crystal	symmetry	theory	size of the spin moment per cobalt atom with spin-orbit interaction included [μB]
tetragonal Co1 Ir3 La2 P4	P-4m2	r2SCAN	1.35